DFT-r2SCAN run on amorphous Ga2O3, O atom (bonded to 3 Ga; 3.48 Å from the defect) at an O vacancy holding one H (charge +1; as H on metal; the missing O was bonded to 3 Ga; nearest metals Ga at 1.9 Å, Ga at 2.2 Å, Ga at 2.2 Å, Ga at 3.2 Å and Ga at 3.4 Å) (remark: not checked against measurements; a learned potential made the glass; without the cell's charged background, about 0.2 eV higher per unit of positive charge; with the core hole its sign may differ) finished: initial-state O 1s core-level shift (CLS) from the mean O binding energy in the defect-free film = -0.01 eV, initial-state contribution to the O 1s binding energy shift, referenced to the same atom with no defect present = 0.15 eV
PBEsol ΔSCF on r2SCAN+rVV10 geometries run on pristine Al(111), surface Al atom (bonded to 8 Al, and to C of the adsorbate; level with the adsorbate-free surface's top heavy atom; one of 2 alike) beside the adsorbed product of the step Co(C5H5)(CO)* → Co(C5H5)* + CO* (earlier: CoCp(CO)2 dissociates at its bond to CO), adsorbed at a surface density of 0.91 × 10¹⁴ per cm² (remark: its lab check passed, but had no case like this; the product may have lower forms) finished: EB(Al 2p3/2) (EF = 0, calibrated to one experimental line) = 72.58 eV, Al 2p3/2 binding energy shift relative to the substrate peak = -0.06 eV
DFT-PBEsol run on β-Si3N4(10-10) with surface densities of 4.5 nm⁻² for NH2 and 4.5 nm⁻² for NH, band of the Si-C stretch of CH3 bonded to Si (mixed with the rock of CH3 bonded to Si; 3 modes per cell) at the reacting site after the step N-H* + SiMe3(NMe2) → N-SiMe3* + HNMe2, slab model with a cell area of 1.3 nm² (remark: the product may have lower forms) finished: average length of the stretching bonds = 1.880 angstrom
r2SCAN+rVV10 run on CO on alpha-cristobalite SiO2(101) bearing 4.9 surface NH2 groups per nm², coverage 0.61 per nm², reacted: CH2NO (with NH2 from the surface, on Si) (remark: not checked against measurements; the surface is metastable, as it has a lower form; other products may be lower) finished: reactive adsorption energy E_ads vs. gas-phase adsorbate (more negative = stronger binding) = -0.64 eV
r2SCAN+rVV10 run on short-circuited TiN(111)/Pca2_1-Hf0.5Zr0.5O2(001)/TiN(111) heterostructure with each electrode terminated by its N plane, 8 cation planes thick, ordered alloy, rock-salt TiN strained to fit the film, abrupt single-domain model, polarization counted from cubic fluorite, with 1 O added for each outermost cation at its top interface, polarized toward the top interface, planes counted from the interface that the polarization points away from (remark: not checked against measurements; an electrode reconstructed) finished: out-of-plane polar displacement of cations relative to anions in cation layer 2 = 0.29 angstrom, out-of-plane polar displacement of cations relative to anions in cation layer 3 = 0.30 angstrom, out-of-plane polar displacement of cations relative to anions in cation layer 4 = 0.30 angstrom, out-of-plane polar displacement of cations relative to anions in cation layer 5 = 0.30 angstrom, out-of-plane polar displacement of cations relative to anions in cation layer 6 = 0.30 angstrom, out-of-plane polar displacement of cations relative to anions in cation layer 7 = 0.30 angstrom
binary-encounter-Bethe (BEB) theory on G0W0 levels//ωB97X-D3(BJ) run on gaseous S(OH)(OEt), name: ethoxo(hydroxo)sulfur (remark: not checked against measurements) finished: incident electron energy at maximum ionization cross section = 79 eV
HSE06 ΔSCF on r2SCAN geometries run on InGaZnO4 quenched into the amorphous state at 270 K ps⁻¹, Ga atom (neighbours O at 1.87, 1.87 and 1.87 Å; H at 1.53 Å; nearest metal Zn at 3.02 Å; 1.53 Å from the defect) at an O vacancy with one H 4.6 Å away (charge +1; as H on metal; the missing O was bonded to 1 In and 3 Zn; the metals nearest to the vacant site are Zn at 1.9 Å, Zn at 2.3 Å, In at 2.6 Å, Zn at 2.9 Å and Ga at 3.2 Å) (remark: not checked against measurements; a learned potential made the glass; includes a lasting rearrangement of the glass; without the cell's charged background, about 0.2 eV higher per unit of positive charge) finished: Ga 2p core-level shift (CLS) from the mean Ga binding energy in the pristine film = -0.81 eV
DFT-PBEsol run on Sn/Mo(100) (single adatom) (remark: the same calculation in r2SCAN+rVV10 missed its lab check on metal adatoms) finished: adsorption energy referenced to the isolated gas-phase atom (negative if bound) = -5.529 eV
DFT-HSE06 run on m-hafnium dioxide, Sr_{Hf}-W_{Hf}, charge -1, spin 1/2, about C1 symmetry, nucleus: W with 7 O at 1.88 to 2.23 Å, part of the defect and with the most spin (remark: transition-metal guests' couplings missed their lab check; much of the isotropic part may be the PAW potential's error; the PAW potential made test molecules' isotropic parts too large; the orbital term is left out, and may be large; the isotropic part lacks core polarization; in a test radical the isotropic part was over 25% off the all-electron value) finished: ¹⁸³W isotropic hyperfine coupling constant = -178 MHz
DD-RSH-CAM + a hydrogenic model with r2SCAN's band mass run on BiSbTe3 (space group P2/m), Pd_{Sb} defect, alloy with ordered site occupancies (remark: an unsure finite-size correction; spin-orbit coupling matters here, and is left out; less sure for a partly filled d or f shell; this method missed its lab check) finished: acceptor ionization energy (1−/0) = 0.00 eV, E_CBM - E(1−/0) = 0.47 eV
LAK on r2SCAN geometries run on amorphous In-Ga-Zn oxide (In:Ga:Zn = 3:1:2), In atom (bonded to 5 O; 2.51 Å from the defect) at interstitial H (charge +1; as a hydroxyl; nearest metals Zn at 2.4 Å, In at 2.5 Å, Zn at 2.7 Å, In at 2.8 Å and Ga at 2.8 Å) (remark: such values missed their lab check, which had only other elements; a learned potential made the glass) finished: QCC C_Q for In-115 = -184 MHz
RPBE//rev-vdW-DF2 run on Al(C2H5)3* dissociation to Al(C2H5)2* and C2H5* on Al-precovered, Al-terminated Al3Ti(110) (17.1 added atoms/nm²), periodic surface cell of 1.4 square nanometres (remark: the surface itself rearranges) finished: Ea,app (from the gas-phase reactant) = 0.33 eV
r2SCAN+rVV10 run on free-standing (101) slab of tetragonal (P42/nmc) Hf0.5Zr0.5O2 with 5 cation layers, 3.6 × 3.6 × 5.2 Å cell setting, Hf/Zr ordered in alternate layers, 4 excess O bound as peroxide per 45 Å² of each surface (remark: not checked against measurements; it may have no barrier to the lower form; only metastable) finished: surface energy σ (mean of both faces, relative to the crystal and free O2 at 0 K) = 2.2 J/m², energy above the monoclinic bulk (space group P21/c), with O2 referenced to the free molecule at 0 K = 700.2 meV per cation, relative energy (vs. this slab's lowest-energy structure found) = 12 meV per cation, abs(E_vac(top face) − E_vac(bottom face)) = 0.06 eV
DFT-HSE06 run on GaAs (gallium(III) arsenide), N_{As}-S_{As}, charge 0, spin 1/2, about Cs symmetry, nucleus: Ga with 1 N at 2.08 Å, 2 As at 2.55 Å and 1 S at 2.72 Å, with the most spin (remark: this charge is never the stable one; probably depends on the cell's size; the isotropic part lacks core polarization) finished: gallium-69 hyperfine parameter along the principal axis of weakest coupling = 2535 MHz, intermediate-magnitude principal value of the ⁶⁹Ga hyperfine tensor = 2547 MHz, gallium-69 hyperfine parameter along the principal axis of strongest coupling = 2598 MHz
optB86b-vdW on r2SCAN geometries run on Ta2N (ditantalum nitride) (space group P-31m), Be_{Ta} defect (remark: not checked against measurements) finished: Be impurity formation energy, referenced to bulk Be and bulk Ta = 2.25 eV
HSE06 on r2SCAN geometries run on amorphous phase of In-Ga-Zn-O with 3:2:1 cation stoichiometry, O atom (bonded to 1 In and 2 Ga; 3.35 Å from the defect) at an O vacancy holding one H (charge -1; as H on metal; the missing O was bonded to 1 In, 1 Ga and 1 Zn; nearest metals Zn at 1.9 Å, Ga at 1.9 Å, In at 2.2 Å, Ga at 3.2 Å and In at 3.7 Å) (remark: such values missed their lab check; a learned potential made the glass; metals trap two of the electrons, and in HSE06 such forms are almost never as stable as charge +1) finished: nuclear quadrupole coupling constant C_Q of ¹⁷O = 5.46 MHz
optB88-vdW//rev-vdW-DF2 run on SiOCH3* on Si-terminated ZrSi2(021) (c < a < b) (remark: the same calculation in rev-vdW-DF2 missed its lab check) finished: formation energy relative to CH4(g), H2O(g), SiH4(g) and H2(g) = -0.47 eV
rev-vdW-DF2 run on single Mg adatom supported on a MoSe2 monolayer sheet, no chemical reaction with the support (remark: the same calculation in r2SCAN+rVV10 missed its lab check) finished: adatom binding energy Eb, free-atom reference (positive = bound) = 0.36 eV
ωB97M-V/SMD//B3LYP-D4 run on HF2⁻-mediated Hf–O bond cleavage in Hf(OH)3–OY(OH)2(H2O) in water, a cluster model of doped or mixed HfO2, extra explicit waters: 3, etchant: 1 M, path: new group binds to the metal first (remark: this method missed its lab check; the metal has fewer neighbors than in many solids, so may react far more easily than its film; the metal may hold too few waters; ωB97M-V's barriers on metals are below measured ones; forms with a further bridge, which can be much lower, were left out) finished: in vacuo electronic energy contribution to the free energy of activation at 25 °C = 98.4 kJ/mol, continuum solvation component of the Gibbs free energy barrier at 25 °C = -32.1 kJ/mol, contribution of the zero-point energy change to the free energy of activation at 25 °C = 0.9 kJ/mol, thermal enthalpy contribution to the Gibbs free energy of activation at 25 °C = -2.4 kJ/mol, entropic component of the activation free energy (−TΔS, 25 °C) = 5.3 kJ/mol
DFT-r2SCAN run on Si (silicon) (space group Fd-3m), Ge interstitial at the 90° Shockley partial dislocation, Burgers vector 1/6⟨112⟩, line along ⟨110⟩, glide plane (111), core structure: glide set, with the single-period reconstruction, one defect per 15.4 Å of line (remark: not checked against measurements) finished: Fermi level above the bulk VBM at which the defect at the core changes between charge states 0 and -1 = 0.52 eV, ε(+2/0) − E_VBM in the bulk = 0.42 eV
LAK on r2SCAN geometries run on heavily Cd-doped InAlP2 (P-4m2) with 3.12% substitution on the Al sublattice (3.4×10²⁰ cm⁻³), neutral dopants arranged periodically in an ordered alloy, fixed undoped r2SCAN cell, without spin-orbit interaction (remark: not checked against measurements) finished: depth of the Fermi level below the VBM = 0.118 eV, EC − EF = 2.404 eV
r2SCAN+rVV10 run on hydroxylated monoclinic ZrO2 (-111) with a bridging OH density of 4.5 nm⁻², reaction O-H* + O-Zr(NEt2)3* → (O)2Zr(NEt2)2* + HNEt2 (later ligand exchange; following O-H* + Zr(NEt2)4 → O-Zr(NEt2)3* + HNEt2; the grafted Zr is bonded to two O of the surface), computational cell spanning 1.33 nm^2 (remark: other bonds change too) finished: zero-point vibrational energy correction to the reaction energy with the products separated = 0.02 eV
RPBE//rev-vdW-DF2 run on dissociation of CH2CH* into CH2C* and H* on the Si-terminated HfSi(210) surface (lattice parameters b < c < a) (remark: not checked against measurements) finished: ΔE of reaction with adsorbates at infinite separation = 0.28 eV
rev-vdW-DF2 run on clean (1-102) facet of α-phase Al2O3, ordered monolayer of the carboxylic acid C11H5F17O2 (R-COOH → RCOO* + H*, R = 1H,1H,2H,2H-perfluorodecyl, H* on a surface anion), grafting density 2.74 molecules/nm², 2 per simulation cell (remark: not checked against measurements) finished: energy change per molecule on reaction of the gas with the uncoated surface (negative if energy is released) = -3.63 eV, reaction energy per unit area relative to the uncoated surface and gas-phase molecules (negative = favorable) = -10.0 eV/nm²